Computed values

At the HISS + transition-state theory with r²SCAN prefactors level, O vacancy in amorphous In–Ga–Zn–O with a cation ratio In:Ga:Zn of 1:1:2 (realization no. 8 of the 162-atom cell) (remark: a learned potential made the glass; not checked against measurements; corrected for the glass's own relaxation) shows a base-10 logarithm of the defect diffusivity in cm²/s at 100 °C in the +2 charge state of -24.0, a base-10 logarithm of the defect diffusivity in cm²/s at 200 °C in the +2 charge state of -18.9, a base-10 logarithm of the defect diffusivity in cm²/s at 300 °C in the +2 charge state of -15.5 and a base-10 logarithm of the defect diffusivity in cm²/s at 400 °C in the +2 charge state of -13.1.

At the B2GP-PLYP-D3(BJ)//ωB97X-D3(BJ) level, the gas-phase dissociation SiMe3(NC4H8) → SiMe2(NC4H8) + CH3 (ligand: pyrrolidino) (remark: not checked against measurements) shows a bond dissociation energy D_0 of 3.78 eV.